DFT results

Q: What does DFT-HSE06 give for a Si vacancy close to the interface between pseudomorphic Si and the underlying Si0.75Ge0.25(001) (site with 4 bonded Si neighbours, 2.0 Å into Si from interface 1) (remark: one site in one model)?
A: The net spin polarization N↑ − N↓ in charge state 0 is 0.00 μB and the shortest Si–Si internuclear distance across the vacancy with defect charge q = 0 is 2.90 Å.

Q: What does DFT-r2SCAN give for P42/nmc tetragonal Hf0.5Zr0.5O2, Na on 6.25% of cation sites, compensating O vacancies on 4.69% of O sites (fully relaxed Hf15Zr15Na2O61 supercell, one special quasi-random structure) (remark: not checked against measurements; the tetragonal cell is distorted, and is tetragonal only on average; the atoms moved further after the cell was relaxed, which leaves some stress)?
A: The direction-averaged optical permittivity is 4.71.

Task: estimate the rev-vdW-DF2 result for the band of the rock of CH3 bonded to C (mixed with the C-C stretch of CH3 bonded to C; the highest in wavenumber of 3 such; one mode per cell) at the reacting site before the step O-H* + O-SiH2(NHtBu)* → (O)2SiH2* + tBuNH2 (earlier: SiH2(NHtBu)2 binds at O-H and loses NHtBu as tBuNH2) on amorphous InGaZnO4 slab bearing 6.9 OH per square nanometer of surface (cell covering 1.2 square nanometres) (remark: not checked against measurements; one small patch, and a learned potential made the glass).
Answer: surface-normal component of the infrared intensity per cell 0.1 km/mol

Q: What does DFT-r2SCAN give for an O antisite on the N site in sinoite (disilicon dinitride oxide) (total spin moment of 1 μB in the 0 charge state and 0 μB in the -1 charge state, with a metastable structure in the -1 charge state) (remark: one charge is never the lowest (negative U); such values missed their lab check)?
A: The lattice relaxation energy in charge state 0, starting from the relaxed structure of charge state -1 is 1.42 eV, the HR factor, q = 0, starting at the q = -1 geometry is 26, the energy of the effective phonon mode at charge 0, 1D configuration coordinate for the 0/-1 transition is 48 meV, the lattice relaxation energy in charge state -1, starting from the relaxed structure of charge state 0 is 1.44 eV, the HR factor, q = -1, starting at the q = 0 geometry is 25 and the energy of the effective phonon mode at charge -1, 1D configuration coordinate for the 0/-1 transition is 51 meV.

Task: estimate the DFT-r2SCAN result for interstitial H in amorphous In2O3 (in cells of 150 atoms) (150-atom sample no. 3) (remark: a learned potential made the glass; the activation energy is too high, to judge by measurements on In-Ga-Zn oxides).
Answer: long-range diffusion barrier relative to the most stable site, q = +1 1.23 eV

Task: estimate the DFT-HSE06 result for the complex formed by a Ba-on-Hf substitution and a Zr-on-Hf substitution in baddeleyite-type hafnium(IV) oxide (charge -1, spin 1/2, about C1 symmetry, nucleus: Hf with 7 O at 2.00 to 2.74 Å, 2.74 Å from the atom with the most spin) (remark: this charge is never the stable one; the isotropic part lacks core polarization).
Answer: isotropic component of the ¹⁷⁷Hf hyperfine tensor -15.5 MHz and ¹⁷⁷Hf anisotropic hyperfine parameter b (A∥ = a + 2b) 0.34 MHz

Q: What does DFT-PBEsol give for W_5 on a bare (110)-oriented rutile TiO2 substrate (most stable configuration found, no reaction with the surface) (remark: the same calculation in r2SCAN+rVV10 missed its lab check; depends on the slab's thickness)?
A: The ΔE per atom relative to bulk metal is 2.35 eV and the cohesive energy per atom of the adsorbed cluster, including its bonding to the surface, vs. free atoms (positive = bound) is 6.79 eV.

Q: What does DFT-HSE06 give for an O atom (bonded to 1 Si at 1.73 Å, 1 Zr at 2.14 Å and 1 Hf at 2.14 Å; 5.4 Å from the defect's centre; 0.3 Å into the amorphous SiO2 from the interface) at interstitial H (charge -1; 0.4 Å into the amorphous SiO2 from the interface) in a stack of interface model of orthorhombic Hf0.5Zr0.5O2(100) on a-SiO2 (remark: one small model of the interface; the alloy is an ordered stand-in)?
A: The IAO atomic charge of oxygen in the electronic ground state is -0.82 e.